Computed values

## the reaction SiC(CH3)(NCH3)2* → Me-amd* + Si* on Co(0001), Me-amd: N,N'-dimethylacetamidinate
rev-vdW-DF2 results
remark: this method missed its lab check; no saddle was found on the path
E$_{max}$(proposed path) − E(adsorbed reactant): 0.00 eV

## reaction MoH2Cp2* → MoHCp2* + H* on Mo(321) precovered with 10.8 O per nm², 1.67 nm² of surface per periodic cell
RPBE//rev-vdW-DF2 results
remark: an adsorbate's ring lies on the surface, and has nearly left its metal; an adsorbed state may be short-lived; it may split as it lands; no saddle, as the path falls straight to the products; the reactant is unbound in this method, so this means little
E$_{max}$(proposed path) − E(adsorbed reactant): 0.07 eV

## O$_2$* → 2 O* on O-precovered Rh(211) (7.5 O/nm²), 1.07 nm² of surface per periodic cell
optB88-vdW//rev-vdW-DF2 results
remark: the same calculation in rev-vdW-DF2 missed its lab check on clean surfaces' barriers; an adsorbed state may be short-lived; the layer rearranges into a higher form than its reference, and a lower one may exist; no saddle, as the path falls straight to the products
E$_{max}$(proposed path) − E(adsorbed reactant): 0.05 eV

## Co(CH$_2$CHCH)* → Co* + CH$_2$CHCH* on the Co/Si-terminated CoSi$_2$(110) surface
r2SCAN+rVV10//rev-vdW-DF2 results
remark: the same calculation in rev-vdW-DF2 missed its lab check; the barrier may be far too high, as the top wasn't joined to the reactant; no saddle, as the path falls straight to the products
E$_{max}$(proposed path) − E(adsorbed reactant): 0.42 eV

## Al(CH$_3$)ClF* → Al(CH$_3$)Cl* + F* on Al/Ru-terminated RuAl(110)
rev-vdW-DF2 results
remark: this method missed its lab check; no saddle was found on the path; the top lies below the separated reactants or products
E$_{max}$(proposed path) − E(adsorbed reactant): 0.54 eV
maximum energy along the proposed reaction path, relative to the gas-phase reactant: -1.41 eV

## I elimination from adsorbed SiI$_2$N(CH$_3$)$_2$ to adsorbed SiIN(CH$_3$)$_2$ on Si-terminated ZrSi$_2$(021) (lattice axes c < a < b)
r2SCAN+rVV10//rev-vdW-DF2 results
remark: the same calculation in rev-vdW-DF2 missed its lab check; no saddle was found on the path; the top lies below the separated reactants or products
E$_{max}$(proposed path) − E(adsorbed reactant): -0.06 eV

## reaction Al(CH3CH(CH2)CH3)(Cp)* → Al(Cp)* + CH3CH(CH2)CH3* on Al-terminated γ-TiAl(110)
r2SCAN+rVV10//rev-vdW-DF2 results
remark: the same calculation in rev-vdW-DF2 missed its lab check; no saddle, as the path falls straight to the products; the slab's lower magnetic state isn't used
E$_{max}$(proposed path) − E(adsorbed reactant): 0.13 eV